crystal & space group & system & theory & remark & result \\
\hline
3C-silicon carbide & - & zinc dopant on a silicon site, spin state with total moment 3 μB for defect charge +1 and 2 μB for defect charge 0 & HSE06 + one-dimensional multiphonon theory & the carrier changes its orbital on the way; from an extrapolated curve; such values missed their lab check badly, and real capture can be far faster & direct non-radiative multiphonon capture cross-section for holes at 300 K, defect initially in charge state 0 1.4e-14 cm²; direct non-radiative multiphonon capture cross-section for holes at 150 K, defect initially in charge state 0 1.9e-14 cm²; direct non-radiative multiphonon capture cross-section for holes at 450 K, defect initially in charge state 0 1.1e-14 cm²; direct multiphonon hole capture coefficient at 300 K for the defect in charge state 0 1.2e-07 cm³/s; activation energy of the hole capture cross section near 300 K for charge state 0 -0.01 eV \\
monoclinic hafnium oxide & P2$_1$/c, no. 14 & tungsten interstitial, spin state with total moment 0 μB for defect charge 0 and 1 μB for defect charge -1 & r²SCAN + one-dimensional multiphonon theory with HSE06 coupling & the spin is unsure; a lower electronic state was found; from an extrapolated curve; such values missed their lab check badly, and real capture can be far faster & electron capture cross section by direct multiphonon emission at 300 K for the defect in charge state 0 1.6e-18 cm² \\
wurtzite GaN & P63mc & O on N's site next to a vacancy of N, net spin 0 μB at charge +2 and 1 μB at charge +1, in a metastable form at charge +2 & HISS + one-dimensional multiphonon theory with HSE06 coupling & the pair isn't bound at some charges; from an extrapolated curve; such values missed their lab check badly, and real capture can be far faster & electron capture cross section by direct multiphonon emission at 300 K for the defect in charge state +2 2.6e-14 cm² \\
c-boron nitride & - & vanadium dopant on a boron site, spin state with total moment 0 μB for defect charge +2 and 1 μB for defect charge +1 & DD-r²SCAN + one-dimensional multiphonon theory with HSE06 coupling & depends on where the coupling is taken; such values missed their lab check badly, and real capture can be far faster & direct non-radiative multiphonon capture cross-section for holes at 300 K, defect initially in charge state +1 2.6e-23 cm² \\